r²SCAN+rVV10 predicts that Nb₂SrKO₆ (#123) has an E_f of -3.0 eV/atom.